1. amorphous oxide with a metal composition of In:Ga:Zn = 1:1:4, Zn atom (bonded to 4 O; 3.71 Å from the defect) at an O vacancy holding one H (charge -1; as H on metal; the missing O was bonded to 1 Ga and 2 Zn; nearest metals Zn at 1.6 Å, Zn at 1.7 Å, Zn at 2.1 Å, Zn at 2.2 Å and Zn at 3.3 Å): LAK on r2SCAN geometries (remark: such values missed their lab check; a learned potential made the glass; it may ionize in a larger cell; metals trap two of the electrons, and in HSE06 such forms are almost never as stable as charge +1; includes a lasting rearrangement of the glass) ⁶⁷Zn C_Q -22.7 MHz
2. amorphous In-Zn-O with In:Zn = 1:5, Zn atom (bonded to 4 O; 3.79 Å from the defect) at an O vacancy holding one H (charge +1; as H on metal; the missing O was bonded to 1 In and 4 Zn; nearest metals Zn at 1.8 Å, Zn at 2.2 Å, In at 2.2 Å, Zn at 2.6 Å and Zn at 2.7 Å): LAK on r2SCAN geometries (remark: such values missed their lab check; a learned potential made the glass; the sign means little, as η is near 1) ⁶⁷Zn C_Q -18.7 MHz
3. amorphous oxide with a metal composition of In:Ga:Zn = 5:1:6, Zn atom (bonded to 4 O at 1.89 to 2.04 Å), quenched, defect-free, sample ID 1: LAK on r2SCAN geometries (remark: such values missed their lab check; a learned potential made the glass) ⁶⁷Zn C_Q -23.4 MHz
4. a-InGaZnO4 model prepared by cooling at 270 K/ps, Zn atom (bonded to 5 O at 1.98 to 2.33 Å), quenched, defect-free, sample ID 6: LAK on r2SCAN geometries (remark: such values missed their lab check; a learned potential made the glass) ⁶⁷Zn C_Q 34.3 MHz
5. amorphous In-Zn oxide (In:Zn = 1:3), Zn atom (bonded to 4 O; 3.85 Å from the defect) at interstitial H (charge -1; as a hydroxyl; nearest metals Zn at 2.3 Å, Zn at 2.4 Å, Zn at 2.5 Å, Zn at 2.7 Å and Zn at 2.9 Å): HSE06 on r2SCAN geometries (remark: such values missed their lab check; a learned potential made the glass; it may ionize in a larger cell; metals trap two of the electrons, and in HSE06 such forms are almost never as stable as charge +1; includes a lasting rearrangement of the glass) ⁶⁷Zn C_Q 24.8 MHz
6. amorphous oxide with a metal composition of In:Ga:Zn = 1:1:2, Zn atom (bonded to 4 O; 3.62 Å from the defect) at an O vacancy (charge 0; the missing O was bonded to 2 In and 2 Zn; nearest metals Zn at 1.7 Å, In at 2.0 Å, In at 2.1 Å, Zn at 2.4 Å and In at 3.2 Å): HSE06 on r2SCAN geometries (remark: such values missed their lab check; a learned potential made the glass; the sign means little, as η is near 1) ⁶⁷Zn C_Q -17.9 MHz
7. amorphous In-Ga-Zn oxide (In:Ga:Zn = 1:4:1), Zn atom (bonded to 5 O at 1.91 to 2.41 Å), defect-free, quenched sample 1: LAK on r2SCAN geometries (remark: such values missed their lab check; a learned potential made the glass; the sign means little, as η is near 1) ⁶⁷Zn C_Q -24.6 MHz
8. amorphous In-Zn-O with In:Zn = 1:1, Zn atom (bonded to 4 O; 3.70 Å from the defect) at interstitial H (charge +1; as a hydroxyl; nearest metals Zn at 2.5 Å, Zn at 2.6 Å, Zn at 2.6 Å, Zn at 2.7 Å and Zn at 2.7 Å): LAK on r2SCAN geometries (remark: such values missed their lab check; a learned potential made the glass; the structure isn't a minimum in HSE06; includes a lasting rearrangement of the glass) ⁶⁷Zn C_Q -31.9 MHz
9. amorphous Ga-Zn-O with Ga:Zn = 1:5, Zn atom (bonded to 3 O and 1 H; to 4 O without the defect; 1.76 Å from the defect) at interstitial H (charge -1; as H on metal; nearest metals Zn at 1.7 Å, Zn at 1.8 Å, Zn at 2.6 Å, Zn at 3.3 Å and Zn at 3.3 Å): HSE06 on r2SCAN geometries (remark: such values missed their lab check; a learned potential made the glass; usually not the lowest form at this charge) ⁶⁷Zn C_Q -23.1 MHz